Computed values

r²SCAN ΔSCF on r²SCAN+rVV10 geometries gives a C atom (bonded to 3 H and Si; one of 3 alike) of intact adsorbed SiMe3(OH) on Ru(0001), with a quarter layer of O in hcp hollows (2×2) (coverage 0.99 per nm²) (remark: not checked against measurements) an initial-state part of the C 1s shift (relative to C bonded to 3 H and Si in gaseous SiMe3(OH), after adding the adsorbate-free surface's work function) of 1.06 eV.
r²SCAN ΔSCF predicts that calcium on the aluminum site complexed with carbon on the oxygen site in α-alumina (charge +1, atom: C with 2 O at 1.51 to 1.56 Å, 2 Al at 1.92 to 1.93 Å and 1 Ca at 2.46 Å, part of the defect) (remark: such values missed their lab check) has a C 1s initial-state CLS vs. C_Al (q = +1) of -5.71 eV.
r²SCAN ΔSCF on r²SCAN+rVV10 geometries gives a C atom (in C9H17HfN2O3; bonded to H, 2 C and Hf; C-C 1.42 to 1.52 Å, C-Hf 2.43 Å; one of 2 alike) of the adsorbed product of the step O-Hf(C5H5)(NMe2)2* + O3 → O-Hf(NMe2)2(C5H5O3)* (earlier: HfCp(NMe2)3 binds at O-H and loses NMe2 as HNMe2) on HfO$_2$(-111) (monoclinic, hydroxylated, 2.3 terminal OH nm⁻² + 2.3 bridging OH nm⁻²) (adsorbed at an areal density of 0.76/nm²) (remark: not checked against measurements; the product may have lower forms) an initial-state part of the C 1s shift (relative to C bonded to H, 2 C and Hf in gaseous HfCp(NMe2)3) of -0.12 eV.
PBEsol ΔSCF on HSE06 geometries gives a C atom (bonded to 1 H at 1.09 Å and 3 Si at 1.85 to 1.88 Å; bonded to the added H; 2.2 Å into the 4H-SiC from the interface) at a Si vacancy with added 2 H (charge -1; spin moment 1 μB; 2.1 Å into the 4H-SiC from the interface) in a stack of SiO$_2$ film on (11-20)-oriented 4H-SiC (remark: atoms' shifts narrowly missed their lab check; one small model of the interface) a C 1s initial-state shift with respect to the average binding energy in the interior of the 4H-SiC without the defect of -0.83 eV and a core-hole screening component of the carbon 1s XPS shift from the mean peak position inside the 4H-SiC without the defect of 0.31 eV.